First-principles data

Q: What does r²SCAN give for monoclinic InScCaTeSe6 in No. 5?
A: The net magnetic moment is 0.00 μB per atom.

Q: What does r2SCANh give for hexagonal Cr7GdN16 in No. 187 (remark: the magnetic order is undecided)?
A: The net magnetic moment is 0.18 μB per atom.